Calculated properties

Within r2SCAN+rVV10, amorphous Ge<sub>27</sub>Si<sub>42</sub>Te<sub>31</sub> (remark: a learned potential made the glass; this method failed its lab check; its conductivities tend to be low) is found to have a Allen-Feldman thermal conductivity (100 K) of 0.157 W/(m K), a Allen-Feldman thermal conductivity (150 K) of 0.173 W/(m K), a Allen-Feldman thermal conductivity (200 K) of 0.181 W/(m K), a Allen-Feldman thermal conductivity (250 K) of 0.185 W/(m K), a Allen-Feldman thermal conductivity (400 K) of 0.191 W/(m K) and a Allen-Feldman thermal conductivity (500 K) of 0.192 W/(m K).

Within r2SCAN+rVV10, amorphous Al<sub>0.61</sub>La<sub>0.25</sub>Ti<sub>0.14</sub>O<sub>1.57</sub> (remark: a learned potential made the glass; this method failed its lab check; its conductivities tend to be low) is found to have a Allen-Feldman thermal conductivity (600 K) of 1.19 W/(m K).

Within r2SCAN+rVV10, amorphous H<sub>35</sub>N<sub>25</sub>O<sub>10</sub>Si<sub>30</sub> (ρ = 2.206 g/cm³) (remark: a learned potential made the glass; this method failed its lab check; its conductivities tend to be low) is found to have a Allen-Feldman thermal conductivity (600 K) of 0.900 W/(m K).

Within r2SCAN+rVV10, amorphous Si<sub>0.81</sub>Al<sub>0.19</sub>O<sub>1.905</sub> (remark: a learned potential made the glass; this method failed its lab check; its conductivities tend to be low) is found to have a Allen-Feldman thermal conductivity (600 K) of 1.14 W/(m K).